Calculated properties

Compound & Space group & System & Functional & Remark & Result & lab value \\
\hline
MgNi2In & P4/mmm & Li substituting for Mg, 1 in 8 & r²SCAN & - & density of states within about 0.4 eV of the Fermi level 0.506 states/eV per atom & - \\
UCoGa$_{5}$ & P4/mmm, tetragonal & Ir$_{Co}$, substituted fraction x = 1/4 & r²SCAN & - & lattice constant a 4.231 Å; lattice constant c 6.639 Å; mean distance from the doped site to its 8 nearest neighbours 2.538 Å; change in volume per atom 1.544 % & - \\
Sr$_{2}$Rh$_{2}$Ga$_{3}$ & C2/m, monoclinic & Pd$_{Rh}$, substituted fraction x = 1/8 & HISS & doubtful: the cells may differ in a second way, such as a distortion that only some of them made, so their differences needn't come from the stated change & density of states within about 0.4 eV of the Fermi level 0.303 states/eV per atom & - \\
SrAg$_{2}$GaSi & I4mm, tetragonal & - & PET-OMat-S (machine-learned potential) & - & lowest optical phonon at the zone centre (negative if imaginary) 67.45 cm⁻¹ & - \\
Cu$_{2}$TlAlSe$_{4}$ & I$\bar{4}$2m, tetragonal & Mn$_{Cu}$, substituted fraction x = 1/8 & r²SCAN & doubtful: the moment doesn't fit the electron count, so bands are partly filled on this k-mesh & net spin moment of the cell 4.667 μB; largest spin moment on one atom 4.344 μB & - \\
LaTi$_{3}$O$_{7}$ & P2$_{1}$/m, monoclinic & N$_{O}$ (site 5 of 7), substituted fraction x = 1/28 & WC & - & density of states within about 0.4 eV of the Fermi level 0.223 states/eV per atom & - \\
CoAsS & Pmn21 & (010) surface, 18.1 Å film & HSE & - & work function 4.67 eV & - \\
CdIn2GeO6 & R3 & neutral In vacancy (site 1 of 2), 40-atom cell, from the pure elements & r²SCAN & - & formation energy 8.54 eV & - \\
ordered Hf$_{0.25}$Zr$_{0.75}$Se$_{2}$ & P1, triclinic & - & r²SCAN & - & hole mass (harmonic mean over directions) 0.312 m_e; energy of mixing from ZrSe2 and HfSe2 in the Pca21 structure -0.013 meV/atom & - \\
SrZnSn$_{2}$ & P2$_{1}$/m, monoclinic & - & r2SCAN+D3(BJ)-ATM & doubtful: it includes the strain energy of another functional's geometry & formation energy -0.48 eV per atom & - \\
spinel dimagnesium silicate & - & In$_{Mg}$, substituted fraction x = 1/16 & HSE & - & calculated widest gap near the Fermi level 4.483 eV; calculated gap between filled and empty levels 0.694 eV; net spin moment of the cell 1 μB; largest spin moment on one atom 0.231 μB & undoped Mg2SiO4 (forsterite, Pnma): optical gap 7.5 eV (single crystal, onset of absorption, possibly excitonic, band gap may be higher, optical transmission) \\
orthorhombic indium orthovanadate & - & Na$_{In}$, substituted fraction x = 1/6 & GGA-PBEsol & - & calculated widest gap near the Fermi level 3.095 eV; calculated gap between filled and empty levels 0.000 eV & - \\
CoO$_{8}$Cl$_{2}$ & - & isolated sheet & HSE12s & - & electron affinity 3.60 eV & - \\
HfSrB2C2(11-20) surface & No. 164 & 8.9 Å thick & DFT-LDA & - & calculated band gap 0.00 eV & - \\
A15 Ta$_{3}$Sn & - & Mn$_{Sn}$, substituted fraction x = 1/8 & r²SCAN & - & lattice constant a 5.268 Å; mean distance from the doped site to its 12 nearest neighbours 2.857 Å; change in volume per atom -1.416 % & - \\
Sc3GaAl2N6 & Cm & O substituting for N (next to 3 Al and 1 Sc), 5.56% O & r2SCAN+rVV10 & - & calculated widest gap near the Fermi level 2.437 eV; calculated gap between filled and empty levels 0.000 eV & - \\
YGaAl$_{2}$N$_{4}$ & Pm, monoclinic & Zn$_{Ga}$, substituted fraction x = 1/4 & GGA-PBEsol & - & substitution energy 2.26 eV & - \\
LiTaCoAl(110) & F$\bar{4}$3m, cubic & film thickness 16.6 Å & HISS & - & calculated band gap 0.00 eV & - \\
Hf$_{2}$GaN & R3m, rhombohedral & - & GGA-PBEsol & - & elastic constant C13 106.1 GPa; elastic constant C33 285.7 GPa; elastic constant C44 115.0 GPa; Poisson's ratio (Hill average) 0.231; longitudinal speed of sound in a polycrystal 5.105 km/s; transverse speed of sound in a polycrystal 3.020 km/s & - \\
Zr$_{4}$InC$_{2}$Se & P$\bar{6}$m2, hexagonal & neutral V$_{Zr}$ (site 2 of 2), 32-atom supercell, referenced to the pure elements & GGA-PBEsol & - & formation energy 5.62 eV & - \\
SrSc$_{4}$Zn$_{5}$ & P4/mmm, tetragonal & - & r²SCAN & - & lattice constant a 3.423 Å; lattice constant c 17.17 Å; density 4.907 g/cm³; mean distance to the nearest neighbour 2.917 Å; shortest distance between two atoms 2.826 Å & - \\
ordered Sr$_{0.5}$Ca$_{1.5}$ScAg$_{4}$Ge$_{3}$ & Fmm2, orthorhombic & - & HISS & doubtful: it includes the strain energy of another functional's geometry & energy of mixing from Ca2ScAg4Ge3 and Sr2ScAg4Ge3 in the P-4m2 structure 2.009 meV/atom & - \\
Sc2Cu2Zn3 & C2/m & (100) surface, 4.2 Å film & r2SCAN+D3(BJ) & - & work function 3.44 eV & - \\
SrAu$_{5}$Ga & I$\bar{4}$m2, tetragonal & - & PET-OMat-S (machine-learned potential) & - & formation energy -0.43 eV per atom & - \\